DFT results

[harmonic transition-state theory on rev-vdW-DF2] Rh(CH₂CHCH₂)₃* → Rh(CH₂CHCH₂)₂* + CH₂CHCH₂* on CO-precovered Rh(211) (7.3 CO/nm²), cell cross-section 1.78 nm^2 (remark: this method missed its lab check on clean surfaces' barriers; an adsorbed state may be short-lived; may be too fast, as any rise to the separated fragments isn't counted): log10 of the forward rate constant in s⁻¹ (200 °C) = 12.5, log10 of the forward rate constant in s⁻¹ (300 °C) = 12.5, log10 of the forward rate constant in s⁻¹ (400 °C) = 12.5
[harmonic transition-state theory on r²SCAN+rVV10//rev-vdW-DF2] dissociation of adsorbed SiIOCH₃ into adsorbed SiOCH₃ and adsorbed I on the Si-terminated (021) surface of ZrSi₂ (c < a < b setting) (remark: the same calculation in rev-vdW-DF2 missed its lab check on barriers): log10 of the forward rate constant in s⁻¹ (200 °C) = 9.6, log10 of the forward rate constant in s⁻¹ (300 °C) = 10.2, log10 of the forward rate constant in s⁻¹ (400 °C) = 10.5, log10 of the backward rate constant in s⁻¹ (300 °C, per site at unit coverages) = 1.5
[harmonic transition-state theory on r²SCAN+rVV10//rev-vdW-DF2] reaction MoH2Cp2* → MoHCp2* + H* on Mo(110) precovered with 10.3 CO per nm², cell cross-section 1.75 nm^2 (remark: the same calculation in rev-vdW-DF2 missed its lab check on clean surfaces' barriers; an adsorbate's ring lies on the surface, and has nearly left its metal; an adsorbed state may be short-lived; may be too fast, as any rise to the separated fragments isn't counted): log10 of the forward rate constant in s⁻¹ (200 °C) = 1.9, log10 of the forward rate constant in s⁻¹ (300 °C) = 3.7, log10 of the forward rate constant in s⁻¹ (400 °C) = 5.0
[harmonic transition-state theory on optB88-vdW//rev-vdW-DF2] reaction Si2Cl6* → 2 SiCl3* on Ni-terminated δ-Ni2Si(100) (axes b < a < c) precovered with 22.9 Ni per nm², cell cross-section 1.05 nm^2 (remark: the same calculation in rev-vdW-DF2 missed its lab check on clean surfaces' barriers; the path may rise further; only an estimate, as no saddle converged; may be too fast, as any rise to the separated fragments isn't counted; further bonds break past the saddle): log10 of the forward rate constant in s⁻¹ (200 °C) = 10.1, log10 of the forward rate constant in s⁻¹ (300 °C) = 10.4, log10 of the forward rate constant in s⁻¹ (400 °C) = 10.7, log10 of the reaction probability per collision from the gas (300 °C) = 0.0
[harmonic transition-state theory on optB88-vdW//rev-vdW-DF2] breakdown of IrH(PF₃)₄* into IrH(PF₃)₃* and PF₃* on an Ir(111) surface carrying a preadsorbed O layer of 5.0 atoms per nm², cell cross-section 1.61 nm^2 (remark: the same calculation in rev-vdW-DF2 missed its lab check on clean surfaces' barriers; the saddle is mainly another motion than the bond's breaking; may be too fast, as any rise to the separated fragments isn't counted): log10 of the forward rate constant in s⁻¹ (200 °C) = 2.0, log10 of the forward rate constant in s⁻¹ (300 °C) = 3.6, log10 of the forward rate constant in s⁻¹ (400 °C) = 4.8
[harmonic transition-state theory on optB88-vdW//rev-vdW-DF2] the reaction RuOF4* → RuOF3* + F* on Ru(0001) precovered with 4.9 C2H5 per nm², 1.02 nm² cell (remark: the same calculation in rev-vdW-DF2 missed its lab check on clean surfaces' barriers; the layer has a lower arrangement that the search missed; the layer rearranges into a higher form than its reference, and a lower one may exist; the search may have missed a lower arrangement of the layer; the barrier may be far too high, as the top wasn't joined to the reactant; no saddle, as the path falls straight to the products; may be too fast, as any rise to the separated fragments isn't counted): log10 of the forward rate constant in s⁻¹ (200 °C) = 9.3, log10 of the forward rate constant in s⁻¹ (300 °C) = 9.9, log10 of the forward rate constant in s⁻¹ (400 °C) = 10.4
[harmonic transition-state theory on RPBE//rev-vdW-DF2] the reaction Al(acac)Cl2* → Al(acac)Cl* + Cl* on Al/Cu-terminated θ-CuAl2(101), acac: acetylacetonate (remark: no saddle, as the path falls straight to the products; the reactant is unbound in this method, so this means little): log10 of the forward rate constant in s⁻¹ (200 °C) = 12.4, log10 of the forward rate constant in s⁻¹ (300 °C) = 12.4, log10 of the forward rate constant in s⁻¹ (400 °C) = 12.4
[harmonic transition-state theory on r²SCAN+rVV10//rev-vdW-DF2] reaction Co(acac)3* → Co(acac)2* + acac* on Si-terminated CoSi2(111) precovered with 16.1 Si per nm², 1.49 nm² cell, acac: acetylacetonate (remark: the same calculation in rev-vdW-DF2 missed its lab check on clean surfaces' barriers; the barrier may be far too high, as the path may not begin at the reactant's lowest pose; DFT didn't follow the whole path; may be too fast, as any rise to the separated fragments isn't counted): log10 of the forward rate constant in s⁻¹ (200 °C) = -8.5, log10 of the forward rate constant in s⁻¹ (300 °C) = -4.2, log10 of the forward rate constant in s⁻¹ (400 °C) = -1.2, log10 of the reaction probability per collision from the gas (300 °C) = -6.4
[harmonic transition-state theory on optB88-vdW//rev-vdW-DF2] reaction AlCpCl2* → AlCpCl* + Cl* on Al-terminated D023-ZrAl3(110) (remark: the same calculation in rev-vdW-DF2 missed its lab check on barriers): log10 of the forward rate constant in s⁻¹ (200 °C) = 12.0, log10 of the forward rate constant in s⁻¹ (300 °C) = 12.1, log10 of the forward rate constant in s⁻¹ (400 °C) = 12.2, log10 of the backward rate constant in s⁻¹ (300 °C, per site at unit coverages) = 11.7, log10 of the reaction probability per collision from the gas (300 °C) = 0.0
[harmonic transition-state theory on rev-vdW-DF2] hydrogen loss from adsorbed SiHOCH(CH₃)₂ (SiHOCH(CH₃)₂* → SiOCH(CH₃)₂* + H*) on the Si/Ti-terminated C54-TiSi₂(131) slab with bulk axes a < b < c (remark: this method missed its lab check on barriers): log10 of the forward rate constant in s⁻¹ (200 °C) = 7.6, log10 of the forward rate constant in s⁻¹ (300 °C) = 8.6, log10 of the forward rate constant in s⁻¹ (400 °C) = 9.3, log10 of the backward rate constant in s⁻¹ (300 °C, per site at unit coverages) = 8.4
[harmonic transition-state theory on RPBE//rev-vdW-DF2] reaction Ru(CO)4* → Ru(CO)3* + CO* on Ru/Si-terminated CsCl-type RuSi(110) precovered with 6.2 CH3 per nm², cell cross-section 0.97 nm^2 (remark: the surface itself rearranges; an adsorbed state may be short-lived; the layer rearranges into a higher form than its reference, and a lower one may exist; no saddle, as the path falls straight to the products; may be too fast, as any rise to the separated fragments isn't counted): log10 of the forward rate constant in s⁻¹ (200 °C) = 13.0, log10 of the forward rate constant in s⁻¹ (300 °C) = 13.1, log10 of the forward rate constant in s⁻¹ (400 °C) = 13.1
[harmonic transition-state theory on optB88-vdW//rev-vdW-DF2] the reaction SiBrCl* → SiCl* + Br* on Mo/Si-terminated tetragonal MoSi2(110) (remark: the same calculation in rev-vdW-DF2 missed its lab check on barriers): log10 of the forward rate constant in s⁻¹ (200 °C) = 11.8, log10 of the forward rate constant in s⁻¹ (300 °C) = 12.0, log10 of the forward rate constant in s⁻¹ (400 °C) = 12.0, log10 of the backward rate constant in s⁻¹ (300 °C, per site at unit coverages) = 8.4
[harmonic transition-state theory on RPBE//rev-vdW-DF2] SiHCl₃* dissociation to SiHCl₂* + Cl* on the Ni/Si termination of NiSi(111), EtCp-precovered at 1.9 nm⁻², cell cross-section 1.54 nm^2 (remark: the layer rearranges into a higher form than its reference, and a lower one may exist; the reactant is unbound in this method, so this means little): log10 of the forward rate constant in s⁻¹ (200 °C) = -2.2, log10 of the forward rate constant in s⁻¹ (300 °C) = 0.3, log10 of the forward rate constant in s⁻¹ (400 °C) = 2.1
[harmonic transition-state theory on RPBE//rev-vdW-DF2] the reaction Si2H6* + F* → SiH3SiH2* + HF* on Si-terminated IrSi(011) (axes b < a < c) precovered with 5.1 F per nm², 1.57 nm² cell (remark: an adsorbed state may be short-lived; it may split as it lands; the surface itself rearranges; the layer rearranges into a higher form than its reference, and a lower one may exist; the barrier may be too high, as the path starts above the reactants' lowest state; the saddle has no imaginary mode on a rigid slab; DFT didn't follow the whole path): log10 of the forward rate constant in s⁻¹ (200 °C, per site at unit coverages) = 2.4, log10 of the forward rate constant in s⁻¹ (300 °C, per site at unit coverages) = 4.2, log10 of the forward rate constant in s⁻¹ (400 °C, per site at unit coverages) = 5.4
[harmonic transition-state theory on RPBE//rev-vdW-DF2] CH₃CH(CH₂)CH₃ dissociation step Al(CH₃CH(CH₂)CH₃)3* → Al(CH₃CH(CH₂)CH₃)2* + CH₃CH(CH₂)CH₃* on Al/Sc-terminated Al₃Sc(111), Br precoverage 6.9 nm⁻², cell cross-section 2.03 nm^2 (remark: may be too fast, as any rise to the separated fragments isn't counted; the reactant is unbound in this method, so this means little): log10 of the forward rate constant in s⁻¹ (200 °C) = -6.5, log10 of the forward rate constant in s⁻¹ (300 °C) = -3.4, log10 of the forward rate constant in s⁻¹ (400 °C) = -1.2
[harmonic transition-state theory on r²SCAN+rVV10//rev-vdW-DF2] the reaction CH* → C* + H* on Al/Ru-terminated RuAl(110) (remark: the same calculation in rev-vdW-DF2 missed its lab check on barriers; the slab's lower magnetic state isn't used): log10 of the forward rate constant in s⁻¹ (200 °C) = 4.2, log10 of the forward rate constant in s⁻¹ (300 °C) = 5.8, log10 of the forward rate constant in s⁻¹ (400 °C) = 6.9, log10 of the backward rate constant in s⁻¹ (300 °C, per site at unit coverages) = 3.9